DFT results

Ag4Ni in C2/m, no. 12 | SevenNet-0 (machine-learned potential) | largest normal-mode wavenumber at the simulation cell's Brillouin-zone center 226.5 cm⁻¹
W2Al in I4/mmm | DFT (LDA) | min. optical phonon freq. at Γ (imag. as negative) 148.7 cm⁻¹
NbS in P-6m2, +1% biaxial strain in the (10-10) plane | DFT-HSE06 (remark: without LO-TO splitting) | highest optical phonon frequency at Γ 371 cm⁻¹
LaZrNi2Ge2 in P-3m1, no. 164 | DFT-r2SCAN | out-of-plane (c-axis) ρλ product 17.77 10⁻¹⁶ Ω m²
GaAl6P4As3 in R3m, no. 160, +2% biaxial strain in the (11-20) plane | GFN1-xTB (tight binding) | strain energy 7.058 meV atom⁻¹ | ⟨σ∥⟩ (tension positive) 2.550 GPa
FrAgCu2TeSe in Cm, no. 8, 1 + 1 superlattice | DFT-r2SCAN | Se–neighbour distance averaged over the 3 closest atoms 2.377 Å | Te–neighbour distance averaged over the 3 closest atoms 2.531 Å
Ti2GaC in R-3m, no. 166 | r2SCAN+rVV10 | electronic DOS in a window of about ±0.2 eV centered on the Fermi energy 0.311 states/eV per atom | Fermi velocity averaged over the Fermi surface 4.729 10⁵ m/s
Y2AuO2 in I4/mmm, no. 139 | MACE-MPA-0 (machine-learned potential) | E_form -2.69 eV per atom
Ni3S2 (trinickel disulfide) in R32, no. 155 | DFT-r2SCAN | E_form -0.45 eV per atom; vs observed: formation enthalpy -47.5 kcal/mol, or -0.412 eV/atom (298 K, H2-H2S equilibrium)
In2AlN3 in P-3m1, no. 164, +2.4% biaxial strain in the (0001) plane | PET-MAD-S 1.6 (machine-learned potential) | strain energy 18.51 meV atom⁻¹ | ⟨σ∥⟩ (tension positive) 10.61 GPa
Ag2GaBO4 in I-4, no. 82, -0.75% biaxial strain in the (001) plane | DFT-HSE06 | theoretical direct gap Eg,dir 2.470 eV | strain energy 0.522 meV atom⁻¹ | ⟨σ∥⟩ (tension positive) -1.000 GPa
Zn8SeTe7 in P3m1, no. 156, -3% biaxial strain in the (10-10) plane | Stillinger-Weber (force field) | strain energy 15.22 meV atom⁻¹ | ⟨σ∥⟩ (tension positive) -3.168 GPa